DFT results

Task: estimate the HSE06 result for SSe<sub>2</sub> (P3m1).
Answer: calculated band gap 0.81 eV

Task: estimate the PBEsol result for CdNTh<sub>3</sub> (Pm-3m).
Answer: phonon-limited resistivity at 300 K along the best direction 17.33 μΩ cm, ratio of the highest to the lowest resistivity by direction 1.00, phonon-limited resistivity at 77 K by Ziman's formula 3.49 μΩ cm, rise of the phonon-limited resistivity with temperature at 300 K 0.36 % per K, Drude lifetime of the electrons at 300 K 9.1 fs and plasma energy in PBEsol 5.56 eV

Task: estimate the PBEsol result for Ge<sub>2</sub>InSr<sub>2</sub> (P4/mbm).
Answer: volume 26.4 Å³/atom

Q: What does at 0 K, r2SCAN+rVV10 give for CdInCl3 (R3m)?
A: The largest clamped Pockels coefficient r is 16.76 pm/V, the clamped n³r in the best direction is 126.8 pm/V and the largest clamped n³r over the permittivity along the field is 4.26 pm/V.

Task: estimate the a calculation of effective masses (r2SCAN on HSE06's structure, without spin-orbit coupling) result for Na<sub>6</sub>O<sub>5</sub>Sn (I4mm).
Answer: mean hole mass in r2SCAN 4.26 mₑ, density-of-states mass of the electrons 0.36 mₑ, electron mass in the lightest direction 0.36 mₑ, electron mass in the heaviest direction 0.37 mₑ, electrons' distance to the next band at their edge 4.04 eV and density-of-states mass of the holes 4.11 mₑ

Task: estimate the HSE06 result for As<sub>2</sub>Cs<sub>2</sub>Ti (Ibam).
Answer: calculated least direct gap 0.85 eV

Task: estimate the r2SCAN result for C<sub>3</sub>GeSr (P6/mmm).
Answer: magnetic moment 0.00 μB/atom

Task: estimate the r2SCAN+rVV10 result for CrCu<sub>2</sub>GaO<sub>4</sub> (P-3m1).
Answer: volume 10.8 Å³/atom

Q: What does HSE06 give for H<sub>6</sub>RuSrZn (R3m)?
A: The calculated least direct gap is 3.55 eV.

Task: estimate the r2SCAN+rVV10 result for B<sub>3</sub>O<sub>6</sub>Y (C2/c).
Answer: density 3.81 g/cm³, energy above competing phases 6 meV/atom and cohesive energy 7.05 eV/atom

Task: estimate the r2SCAN+rVV10 result for Ba<sub>4</sub>Sn<sub>3</sub> (I-43d).
Answer: density 5.19 g/cm³, energy above competing phases 229 meV/atom, cohesive energy 3.37 eV/atom and states at Fermi level 1.17 per eV per atom

Task: estimate the r2SCAN result for HfOSc<sub>2</sub> (P6<sub>3</sub>/mmc).
Answer: formation energy -1.58 eV/atom

Q: What does r2SCAN give for NaS<sub>3</sub>Ta (Pnma)?
A: The calculated band gap is 0.43 eV.

Task: estimate the HSE06 result for YPtI (R-3m).
Answer: calculated band gap 0.82 eV

Task: estimate the r2SCAN result for Cl<sub>2</sub>LaO<sub>2</sub>Sb (Pm).
Answer: magnetic moment 0.00 μB/atom

Task: estimate the r2SCAN, for the best-conducting or the mean polarisation result for Pd4PbAs3 (Imm2) (remark: above a zero of ε1 at 8.96 eV that is too damped to count).
Answer: energy of the lowest plasmon for the best-conducting or the mean polarisation 16.67 eV

Q: What does r2SCAN give for CCdZr<sub>3</sub> (Pm-3m)?
A: The magnetic moment is 0.00 μB/atom.

Task: estimate the HSE06 result for As<sub>2</sub>O<sub>6</sub>Sr (P-31m).
Answer: calculated least direct gap 5.95 eV

Q: What does r2SCAN give for Na2ZnSiSe4 (I-42m)?
A: The hole mass in the heaviest direction is 2.54 mₑ, the holes' distance to the next band at their edge is 0.35 eV, the electrons' least distance to the next band, among the states near their edge is 1.66 eV and the holes' least distance to the next band, among the states near their edge is 0.13 eV.

Q: What does r2SCAN+rVV10 give for BiF<sub>6</sub>PbTl (P3m1)?
A: The volume is 17.9 Å³/atom.

Q: What does r2SCAN+rVV10 give for C<sub>2</sub>FPdRb<sub>3</sub> (P4/mmm)?
A: The calculated band gap is 1.26 eV.

Q: What does HSE06 give for NaO<sub>8</sub>Pa<sub>2</sub>Ta (I-42m)?
A: The calculated least direct gap is 4.75 eV.

Q: What does r2SCAN give for IrLi<sub>2</sub>Sn (F-43m)?
A: The resistivity at 300 K of a square wire 8 nm wide in r2SCAN is 22.8 μΩ cm.

Q: What does r2SCAN give for NaCu4S4 (P-3m1)?
A: The volume is 16.8 Å³/atom.

Task: estimate the r2SCAN result for B<sub>2</sub>BeS<sub>4</sub> (Pna2<sub>1</sub>).
Answer: density 2.67 g/cm³, energy above competing phases 58 meV/atom and cohesive energy 4.64 eV/atom

Task: estimate the r2SCAN+rVV10 result for D022 NbPd3 (I4/mmm).
Answer: spin polarisation of the current, negative for the minority spin 0.0 %, root-mean-square Fermi velocity 5.18 10⁵ m/s, lowest plasma frequency of any direction 3.67 eV, resistivity times mean free path 13.3 10⁻¹⁶ Ω m², resistivity times mean free path, along the best axis 11.6 10⁻¹⁶ Ω m² and resistivity times mean free path, along the worst axis 19.2 10⁻¹⁶ Ω m²

Task: estimate the r2SCAN result for SmSiBO5 (P31) (remark: without LO-TO splitting).
Answer: highest zone-center phonon 1161 cm-1

Task: estimate the optB86b-vdW result for Br<sub>2</sub>GeITl (Cm).
Answer: volume 35.9 Å³/atom

Task: estimate the r2SCAN result for Ge<sub>8</sub>Mg<sub>7</sub>Pt<sub>8</sub>Zn<sub>2</sub> (R3m).
Answer: magnetic moment 0.00 μB/atom

Q: What does r2SCAN+rVV10 give for RbN3 (P4/mmm)?
A: The density is 2.80 g/cm³ and the cohesive energy is 4.02 eV/atom.
When RbN3 (I4/mcm) is measured, the density is 2.788 g/cm³ (293 K).

Q: What does r2SCAN give for La<sub>2</sub>O<sub>4</sub>Zn (Cmce)?
A: The volume is 14.0 Å³/atom.

Q: What does HSE06 give for AgCsI<sub>2</sub> (Cmcm)?
A: The calculated least direct gap is 3.64 eV and the calculated band gap with spin-orbit coupling is 3.17 eV.